- gaseous As(OEt)2, name: diethoxoarsenic: binary-encounter-Bethe (BEB) theory on G0W0 levels//ωB97X-D3(BJ) (remark: not checked against measurements) electron energy at the peak of the ionisation cross section 76 eV
- TaSi2 (P6222), free-standing 0.22 nm thick (0001) film, 1 atomic layer, 300 K, current along [11-20]: RPBE on rescaled r2SCAN geometries (remark: not checked against measurements; the relaxation wasn't fully converged) width-normalized ballistic conductance 5.54 G₀/nm, specific ballistic conductance Gb/A 1.95 ×10¹⁵ S/m², conductance per unit cross section relative to bulk in the ballistic limit 5.27, conductivity relative to bulk at the same constant relaxation time 8.93, majority-spin fraction of the ballistic conductance 51 %
- dissociation of adsorbed CH3C(CH2)OH into adsorbed CH3C(CH2)O and H on Pt(111): optB88-vdW//rev-vdW-DF2 (remark: not checked against measurements) energy of reaction with all species adsorbed separately 0.16 eV
- hydroxyl-covered monoclinic ZrO2(-111) with a bridging OH density of 4.5 × 10¹⁴ cm⁻², F atom (bonded to C; one of 2 alike) of intact adsorbed CHF3, θ = 0.75 nm⁻²: r2SCAN+rVV10 bond length d(F-C) 1.33 angstrom, perpendicular height above the outermost heavy atom of the adsorbate-free substrate 2.9 angstrom
- bixbyite Sc2O3, zirconium–hydrogen complex (Zr_Sc–H_i), charge 0, C1 symmetry, local vibrational mode: the 3rd highest of 3: r²SCAN mode frequency (harmonic) 887 cm-1, harmonic vibrational frequency (80-site supercell, single k-point) 859 cm-1
- cubic BN (F-43m) doped with Ge on 6.25% of the N sites (5.3×10²¹ cm⁻³), neutral impurities periodically arranged on sites of -43m symmetry, undoped crystal's r2SCAN cell dimensions, no spin-orbit interaction: HSE06 on r2SCAN geometries (remark: not checked against measurements; another form is close in energy, and other methods may prefer it; unreliable, as the coarse k-mesh may polarize the carriers falsely; its carriers are neither clearly free nor bound) spin splitting at the bottom of the conduction band (E_minority − E_majority) 0.050 eV
- HfO2 (amorphous) on WS2 (monolayer), O atom (bonded to 3 Hf at 2.02 to 2.13 Å; 1.8 Å from the defect's centre; 3.3 Å into the amorphous HfO2 from the interface) at an O vacancy (charge +2; 4.2 Å into the amorphous HfO2 from the interface) in a stack: r2SCAN ΔSCF on HSE06+D3(BJ) geometries (remark: atoms' shifts narrowly missed their lab check; one small model of the interface) ΔEB(O 1s) relative to the same atom in the defect-free system 1.11 eV
- hydroxylated m-HfO2(-111) with terminal and bridging OH coverages of 2.3 and 2.3 nm⁻², W atom (bonded to 4 N, and to O of the surface) of intact adsorbed W(NtBu)2(NMe2)2, θ = 0.57 nm⁻²: r2SCAN+rVV10 (remark: at best metastable, as a reacted form is lower) shortest W–N bond length 1.74 angstrom, maximum W–N bond length 2.17 angstrom, r(W_ads–O_surf) 2.18 angstrom, perpendicular height above the outermost heavy atom of the adsorbate-free substrate 1.2 angstrom
- zinc-blende ZnS (No. 216), Vac_Zn-mediated Mg_Zn diffusion, path: the lowest for long-range travel, charge -2: PBEsol (remark: a rival form or path lies close; not checked against measurements) migration volume (positive if pressure raises the barrier) -2.9 Å3, lowest slope of migration energy vs. tensile biaxial strain in the (001) plane among hop orientations -29 meV/%, dE_m/dε for in-plane biaxial strain, (001) plane (ε > 0 in tension, max. over orientations) 92 meV/%, (∂Em/∂ε)_min over orientations, uniaxial stress along [110], tension positive -16 meV/%, upper limit over orientations of the slope of hopping barrier versus tensile strain, uniaxial loading along [110] 68 meV/%
- amorphous In-Ga-Zn oxide (In:Ga:Zn = 5:1:6), O atom (neighbours Zn at 1.91 Å (which has 3 O), Ga at 2.00 Å (5 O), In at 2.20 Å (7 O), In at 2.55 Å (5 O); 2.71 Å from the defect) at an O vacancy with one H 2.5 Å away (charge -1; as H on metal; the missing O was bonded to 3 In; the metals nearest to the vacant site are In at 1.9 Å, In at 2.2 Å, In at 2.4 Å, In at 2.5 Å and Ga at 3.6 Å): HSE06 ΔSCF on r2SCAN geometries (remark: not checked against measurements; a learned potential made the glass; it may ionize in a larger cell; metals trap two of the electrons, and in HSE06 such forms are almost never as stable as charge +1; includes a lasting rearrangement of the glass; without the cell's charged background, about 0.2 eV higher per unit of positive charge) oxygen 1s core-level binding energy minus its mean value in the film without defects 0.09 eV
- HfO2 on (001) germanium, O atom (bonded to 3 Hf at 2.05 to 2.20 Å; 3.4 Å from the defect's centre; 1.9 Å into the amorphous HfO2 from the interface) at a Ge dangling bond (backed by three Ge) (charge -1; 0.2 Å into the Ge from the interface) in a stack: PBEsol ΔSCF on HSE06 geometries (remark: atoms' shifts narrowly missed their lab check; one small model of the interface; includes a wider rearrangement of the stack) O 1s binding energy shift relative to the average inside the defect-free amorphous HfO2 -0.74 eV, initial-state O 1s CLS vs. the mean line of the defect-free a-HfO2 interior -0.47 eV, total minus initial-state O 1s BE shift, both measured from the mean line inside the amorphous HfO2 with the defect absent -0.27 eV
- pristine (110) facet of rutile-phase GeO2, etch step *GeCl2 + HCl(g) → *GeCl2-Cl + H (on 1 O) (HCl splitting its H-Cl bond; once the site has reacted with 2 HCl), computational cell spanning 1.07 nm² in the surface plane: RPBE//r2SCAN+rVV10 (remark: not checked against measurements; an adsorbed atom ends beneath the surface; other bonds change too; sensitive to the slab's thickness) ΔE of the same dissociation, separated reactants to lowest-energy product found, bonding not necessarily as in the equation -0.40 eV
- Ge-I, antimony–vacancy complex (Sb_Ge–Vac_Ge), at the measured lattice, charge 0, spin 1/2, about Cs symmetry, nucleus: Ge with 4 Ge at 2.45 to 2.47 Å, 4.09 Å from the atom with the most spin: r2SCAN on HSE06 geometries (remark: the isotropic part lacks core polarization) isotropic ⁷³Ge hyperfine constant -16.1 MHz, anisotropic ⁷³Ge hyperfine coupling constant b (A∥ = a + 2b) -2.15 MHz
- α-Ga2O3 (R-3c) doped with Ta on 6.25% of the Ga sites (2.6×10²¹ cm⁻³), periodically repeated neutral dopants, lattice constants fixed at the undoped r2SCAN values: r²SCAN (remark: the same calculation in HSE06 missed its lab check; dopant states pin the Fermi level, so the carrier count is an estimate) relative SOC correction to m_opt for the undoped host with rigid bands at the same electron concentration n 0.0 %
- Sc–N bond cleavage in Sc(OH)F(H2O)-NHSc(OH)2(H2O) (a cluster model of ScN) by OH⁻ in aqueous solution, 1 M etchant, +3 explicit H2O, hydrolytic cleavage: r2SCAN-D4/SMD//B3LYP-D4 (remark: this method missed its lab check; the change with temperature is unreliable; the metal has fewer neighbors than in many solids, so may react far more easily than its film; the metal may hold too few waters; ωB97M-V's barriers on metals are below measured ones; forms with a further bridge, which can be much lower, were left out) log10(k_Eyring/s⁻¹) per bond at 80 °C with 1 mol/L etchant 6.6
- α-cristobalite SiO2(101) with a single-silanol surface concentration of 4.9 × 10¹⁴ cm⁻², reaction O-SnMe3* + NH3 → O-SnMe2(NH2)* + CH4 (co-reactant's ligand exchange; following O-H* + SnMe4 → O-SnMe3* + CH4; the grafted Sn is bonded to one O of the surface), calculated in a cell of 1.63 square nanometers: transition-state theory on HSE06-D3(BJ)//r2SCAN+rVV10 with a CCSD(T) cluster correction (remark: r2SCAN+rVV10 missed its lab check on barriers; a higher saddle may lie on the way) log10(k/s⁻¹) from the adsorbed state at 300 °C -4.1, log10(k/s⁻¹) from the adsorbed state at 400 °C -1.8